Computed values

Crystal  Space group  System  Method  Remark  Result
PtAl2  Fm-3m  fluorite-type structure, in compression along [100], other stresses relaxed  RPBE  past the first instability in r2SCAN  true stress in compression at 24% strain 56.4 GPa; true stress in compression at 26% strain 68.6 GPa; true stress in compression at 28% strain 82.4 GPa; true stress in compression at 30% strain 98.0 GPa
boron monoarsenide  No. 216  in compression along [100], other stresses relaxed  PBEsol  -  true stress in compression at 24% strain 29.2 GPa; true stress in compression at 26% strain 28.9 GPa; true stress in compression at 28% strain 28.5 GPa
titanium disilicide  No. 70  C54 structure, axes b < a < c, in compression along [100], other stresses relaxed  r2SCAN  -  true stress in compression at 0.8% strain 2.70 GPa; true stress in compression at 2% strain 7.10 GPa; true stress in compression at 4% strain 15.5 GPa; true stress in compression at 6% strain 25.3 GPa; true stress in compression at 8% strain 36.5 GPa; true stress in compression at 10% strain 49.0 GPa
titanium monoaluminide  No. 123  L10 structure, in compression along [100], other stresses relaxed  r2SCAN  run without spin, though a magnetic state lies lower at the highest stress  true stress in compression at 12% strain 10.6 GPa; true stress in compression at 14% strain 11.1 GPa; true stress in compression at 16% strain 10.7 GPa